When an O vacancy near the a-HfO₂/monolayer-WSe₂ interface (within amorphous HfO₂ at 4.2 Å from interface 2, bonded neighbors of site: 3 Hf, EF − EV(monolayer WSe₂) = 0, vs. molecular O₂) is calculated with HSE06+D3(BJ) (remark: one site in one model; not checked against measurements), the ΔEf, charge state +1 is 5.04 eV.
When gaseous TeI2⁻ (doublet, anion of: tellurium diiodide) is calculated with ωB97X-D3(BJ), the Te(center)–I(ligand) distance is 2.855 Å and the I–Te–I valence angle is 151 deg.
When the gas-phase ion-pair formation e⁻ + MoCp(allyl)(CO)2 → MoCp(CO)2⁺ + allyl⁻ + e⁻ is calculated with r2SCAN-D4//ωB97X-D3(BJ) (remark: not checked against measurements; a ground state's spin is unsure), the reaction threshold energy from thermochemistry at 0 K is 9.88 eV.
We ran ωB97M(2)//PBE0-D3(BJ) on the gas-phase reaction Si5H12 + NH3 → Si(SiH3)3(NH2) + SiH4 (remark: not checked against measurements; the barrier from the reactants' complex may be much higher) and found that its enthalpy of activation, ΔH‡, at T = 298 K for a single step, with separated reactants as the zero of enthalpy is 172.1 kJ/mol.
We ran B3LYP-D4/C-PCM on the first intermediate in the aqueous cleavage of the Si-Si bond of SiH2(OH)-Si(SiH3)2GeH3 (a cluster model of SiGe) by HF2⁻ (3 further explicit waters, etchant at 1 mol/L, associative path; at this point: adduct) and found that its Si–Si(leaving group) distance is 2.359 Å.
When a Zn atom (bonded to 4 O; to 5 O without the defect; 3.13 Å from the defect) at interstitial H (charge -1; as H on metal; nearest metals Ga at 1.6 Å, Ga at 2.0 Å, Zn at 2.6 Å, Zn at 3.1 Å and In at 3.3 Å) in amorphous In-Ga-Zn-O (In:Ga:Zn = 2:1:3) is calculated with HSE06 on r2SCAN geometries (remark: such values missed their lab check; a learned potential made the glass; usually not the lowest form at this charge), the QCC C_Q for Zn-67 is 47.8 MHz.
We ran CCSD(T)//ωB97X-D3(BJ) on the gas-phase dissociative electron attachment e⁻ + GeMe4 → GeMe3⁻ + CH3 (remark: not checked against measurements) and found that its reaction threshold energy from thermochemistry at 0 K is 2.22 eV.
When atomic hydrogen incorporated interstitially in tetragonal WSi₂ just below its Si-terminated (112) facet (H coverage 9.7 atoms/nm² (8 per cell), most weakly bound atom at its most stable subsurface site within 2.15 Å of the surface, the rest staying adsorbed) is calculated with rev-vdW-DF2, the lowest of the three H normal-mode frequencies in a rigid host is 544 1/cm, the middle of the three vibrational frequencies of H (host atoms fixed) is 1108 1/cm and the frequency ν of the stiffest of the three localized H modes with the host held fixed is 1504 1/cm.